{"formula": "a-InGaZnO₄ with OH coverage of 6.9 nm⁻²", "case": "surface Ga atom (bonded to 4 O, and to Cl of the adsorbate; 2.0 Å below the adsorbate-free surface's top heavy atom) beside reacted SiCl4 (split into Cl3Si (on O) and Cl (on Ga)), surface coverage 0.86 nm⁻²", "xc": "r2SCAN ΔSCF on r2SCAN+rVV10 geometries", "remark": "its lab check passed, but had no case like this; one small patch, and a learned potential made the glass; the surface is metastable, as it has a lower form; other products may be lower", "Ga 2p3/2 core-level shift with respect to the substrate line [eV]": 0.25, "initial-state term of ΔE_B(Ga 2p3/2) relative to the substrate line [eV]": 0.00, "final-state relaxation term in BE(Ga 2p3/2) − BE(substrate Ga 2p3/2) [eV]": 0.25}